Computed values

## Hg₃CdSe₂Te₂ (#35)
DFT-PBEsol results
ΔH_f: -0.2 eV atom⁻¹

## Ni₂Co₂₀FeMn (#38)
SevenNet-0 (machine-learned potential) results
ΔH_f: 0.0 eV atom⁻¹

## 1T-PdS₂
HSE06+D3(BJ) results
remark: doubtful: it includes the strain energy of another functional's geometry
ΔH_f: -0.3 eV atom⁻¹
measured: PdS2 (Pbca): formation enthalpy = -18.7 kcal/mol (298 K)

## Ni₈W (#139)
DFT (LDA) results
remark: doubtful: it includes the strain energy of another functional's geometry
ΔH_f: -0.1 eV atom⁻¹

## NbTaGe (I4/mmm)
r²SCAN-L results
ΔH_f: -0.3 eV atom⁻¹

## Hg₃Cd₂Te₅ (#119)
DFT (LDA) results
ΔH_f: -0.2 eV atom⁻¹

## Al₄Ni₃Co (#123)
rVV10 results
ΔH_f: -0.6 eV atom⁻¹

## Ca4RhGa3 (Pmm2)
AM05 results
remark: doubtful: it includes the strain energy of another functional's geometry
ΔH_f: -0.5 eV atom⁻¹

## AgCNTe (#58)
DFT-HSE06 results
ΔH_f: 0.3 eV atom⁻¹

## SnK₂I₆ (#225)
DFT-r2SCAN results
ΔH_f: -1.1 eV atom⁻¹

## Ni₃SbI₃ (#6)
DFT-r2SCAN results
ΔH_f: -0.1 eV atom⁻¹

## Pd₄La₂Si₄ON (#123)
DFT-r2SCAN results
ΔH_f: -1.2 eV atom⁻¹

## BiCeTe (#129)
DFT-PBEsol results
ΔH_f: -1.0 eV atom⁻¹

## GaAlAg₂O₄ (#166)
MACE-MPA-0+D3(BJ) (machine-learned potential) results
ΔH_f: -1.8 eV atom⁻¹

## NbTaHfN₃ (#156)
TPSS results
ΔH_f: -1.2 eV atom⁻¹

## Pt₃SnSe₈ (#164)
HSE06+D3(BJ) results
remark: doubtful: it includes the strain energy of another functional's geometry
ΔH_f: -0.4 eV atom⁻¹